r²SCAN run on Cu3Ga (Imm2, No. 44) finished: volume-normalised absorption cross-section of a small spherical particle in water over 400–700 nm = 20 μm²/μm³, volume-normalised absorption cross-section of a small spherical particle in water over 700–1350 nm = 2.8 μm²/μm³
r2SCAN+rVV10 run on Cs2CrSe3 (Cmcm, No. 63) finished: modulus of the chromium nuclear quadrupole coupling e²Qq/h = 19.5 MHz, highest Cr NQR frequency = 9.81 MHz
r2SCAN+rVV10 run on NaCl-type RbI finished: calculated direct band gap with SOC = 4.12 eV [measured: band gap = 6.1 eV (rocksalt)]
r2SCAN+rVV10 run on RuOI2 (Immm, No. 71) finished: DOS at the Fermi level (SOC included) = 0.07 per eV per atom
r²SCAN run on Sc2Ru2Si2C (C2/m, No. 12) finished: ε_1 at 633 nm = 6.5, imaginary permittivity ε″ at 633 nm = 20
r²SCAN run on SrPtN (P4/mmm, No. 123) finished: unscreened Drude plasma frequency ħω_p = 5.38 eV, minimum unscreened plasma energy over polarizations = 1.83 eV, lowest plasmon energy = 4.01 eV, interband absorption onset energy = 0.79 eV, width of the transparent window on the high-energy side of the plasmon = 0.00 eV, Q_LSP (−ε′/ε″) at 633 nm = 0.54
r²SCAN run on ordered V3W0.75Mo0.25 (P4/mmm, No. 123) finished: PDOS(E_F) of vanadium 3d orbitals per eV per atom of V = 1.22, PDOS(E_F) of tungsten 5d orbitals per eV per atom of W = 0.48, PDOS(E_F) of molybdenum 4d orbitals per eV per atom of Mo = 0.47
r²SCAN run on PaRu2Au (P4/mmm) finished: ε_1 at 633 nm = 6.8, imaginary permittivity ε″ at 633 nm = 21
r2SCAN+U run on InVO(PO4) (P-1, No. 2) finished: band gap pressure coefficient = 3.1 meV/GPa, calculated volumetric deformation potential of the energy gap = -0.35 eV, calculated volume deformation potential of the minimum direct band gap = 0.23 eV, logarithmic derivative of the magnetic moment with respect to volume = 0.07, bulk modulus = 110 GPa
r2SCAN+rVV10 run on K3Y3PaS8 (R-3m, No. 166) finished: m*_DOS (electrons) = 0.53 m₀, effective density of states for electrons at T = 300 K = 9.6e+18 cm^-3, energy separation to the next conduction band of the same spin = 0.14 eV, exchange splitting between the conduction band minima of the two spin channels = 0.09 eV, valence-band density-of-states effective mass = 11 m₀, VB effective density of states at 300 K = 8.8e+20 cm^-3
r2SCAN+rVV10 run on Ag4Sn3Te8 (R-3m) finished: absorptive part of the interband relative permittivity at 0.5 eV = 22, absorptive part of the interband relative permittivity at 0.75 eV = 13, absorptive part of the interband relative permittivity at 1 eV = 12, absorptive part of the interband relative permittivity at 1.25 eV = 8.5, absorptive part of the interband relative permittivity at 1.5 eV = 6.3, absorptive part of the interband relative permittivity at 2 eV = 6.6
r2SCAN+U run on KLiPuBr5 (C2/c, No. 15) finished: electric field gradient V_zz at K = 1.92 ×10²¹ V/m², electric field gradient asymmetry η at the potassium nucleus = 0.34, modulus of the potassium nuclear quadrupole coupling e²Qq/h = 2.80 MHz, highest K NQR frequency = 1.43 MHz, electric field gradient V_zz at Li = 0.024 ×10²¹ V/m², electric field gradient asymmetry η at the lithium nucleus = 0.46